wurtzite gallium nitride (P63mc), complex formed by P substituting for N and Fe substituting for Ga, charge 0, spin 5/2, about C3v symmetry, nucleus: Ga with 3 N at 1.93 to 1.94 Å and 1 P at 2.22 Å, 3.69 Å from the atom with the most spin, mean of 3 alike
functional: PBEsol on HSE06 geometries
remark: the isotropic part lacks core polarization
isotropic ⁶⁹Ga hyperfine coupling a: 8.15 MHz
axial ⁶⁹Ga hyperfine coupling b (A∥ = a + 2b): 2.00 MHz

OH on Si-terminated PtSi(011) (cell axes b < a < c) pre-covered with 15.8 Si/nm², 1.58 nm² cell
functional: rev-vdW-DF2
remark: the surface itself rearranges; the layer rearranges into a lower form than its reference; the search may have missed a lower arrangement of the layer
net Bader charge on the adsorbate: -0.81 e
work function change on adsorption: -0.04 eV
highest harmonic wavenumber of the adsorbate: 3716 cm-1

a-In-Ga-O (cation ratio In:Ga = 3:1), O atom (bonded to 2 In and 1 Ga; 3.58 Å from the defect) at an O vacancy holding one H (charge +1; as H on metal; the missing O was bonded to 4 In; nearest metals In at 1.9 Å, In at 2.3 Å, In at 2.6 Å, In at 2.8 Å and In at 3.3 Å)
functional: DFT-r2SCAN
remark: such values missed their lab check; a learned potential made the glass
quadrupole coupling C_Q of ¹⁷O: 5.54 MHz
field-gradient asymmetry η: 0.18

a bilayer of H-WSTe (S-W-Te from the bottom) sliding from AbA BcB to AbA CaC stacking, sites lettered from the bottom, anions in capitals
functional: DFT (LDA)
remark: not checked against measurements; rough, as the gap is nearly or fully closed; the LDA lacks long-range dispersion
interlayer binding energy (in AbA BcB stacking): 14.93 meV/Å²

cubic gallium antimonide, vanadium substituting for Ga, net spin 2 μB at charge 0 and 3 μB at charge -1
functional: HISS
remark: such barriers missed their lab check, and real ones can be far lower
Marcus capture barrier (electron capture at charge 0): 0.58 eV
classical capture barrier from the configuration-coordinate curves (hole capture at charge -1): 0.13 eV
Marcus capture barrier (hole capture at charge -1): 0.13 eV

CH2CH2OH on Me-amd-precovered Rh(111) (2.5 Me-amd/nm²), 1.57 nm² cell, Me-amd: N,N'-dimethylacetamidinate
functional: rev-vdW-DF2
shortest bond from adsorbate C to surface Rh: 2.11 Å
shortest bond from adsorbate O to surface Rh: 2.30 Å
longest C-H bond length within the adsorbate: 1.11 Å
C-C bond length within the adsorbate: 1.51 Å
C-O bond length within the adsorbate: 1.45 Å
O-H bond length within the adsorbate: 1.00 Å

perovskite-type BaZrO3 co-doped on the Zr sublattice with 1 In and 1 Nb per 8 formula units, lowest arrangement found, stress-free, space group P-1, pseudocubic axes a ≤ b ≤ c, single domain at 0 K and fixed strain
functional: DFT-PBEsol
remark: the same calculation in r2SCAN+rVV10 missed its lab check; its symmetry isn't settled
lowest principal static permittivity: 50.8
middle principal static permittivity: 77.5
highest principal static permittivity: 87.3

tantalum nitride (P-6m2), Mg in solid solution, rich limits set by the pure elements or spontaneous vacancies, ignoring other compounds
functional: DFT-r2SCAN
remark: not checked against measurements
equilibrium activation energy of diffusion as an interstitial, from its most stable site (Ta-rich): 10.75 eV
equilibrium activation energy of diffusion as an interstitial, from its most stable site (N-rich): 13.41 eV